r2SCAN meta-GGA run on zircon-type O4VY, Dy_Y defect, 1 in 6 finished: theoretical largest gap near EF = 1.480 eV, theoretical HOMO-LUMO energy gap ΔEHL = 0.783 eV; vs observed: undoped O4VY (I41/amd): band gap = 3.8 eV
DFT-LDA run on Fe2GaNi in I4/mmm, tetragonal, (100)-oriented surface, 5.2 Å film finished: DOS near EF (about ±0.2 eV) = 1.054 states/eV per atom, spin polarization P close to the Fermi level = -65.56 %, maximum site-projected spin moment = 2.598 μ_B